Calculated properties

* CuPt2Te4 (No. 65): r2SCAN+rVV10 Fermi-level density of states 0.28 per eV per atom
* MnNb2V3 (No. 194): r²SCAN Fermi-level density of states 0.51 per eV per atom
* HfNi15Sn4 (P4/mmm): r²SCAN Fermi-level density of states 0.44 per eV per atom
* Ga6LaNi6 (No. 71): r²SCAN Fermi-level density of states 0.53 per eV per atom
* NiPdV (No. 59): r²SCAN Fermi-level density of states 0.68 per eV per atom
* Ni2PtSr (No. 166): r²SCAN Fermi-level density of states 0.64 per eV per atom
* Ag3Ca4Pd (No. 123): r²SCAN Fermi-level density of states 0.58 per eV per atom
* Co2NiTi2 (No. 63): r²SCAN Fermi-level density of states 0.57 per eV per atom
* AgCu3Ge4Sr2 (No. 115): r²SCAN Fermi-level density of states 0.39 per eV per atom
* FeV3 (No. 123): r²SCAN Fermi-level density of states 0.65 per eV per atom
* SrCu2GeSi (I4mm): r²SCAN Fermi-level density of states 0.31 per eV per atom
* TiPd5Ag2 (I4/mmm): r²SCAN Fermi-level density of states 0.39 per eV per atom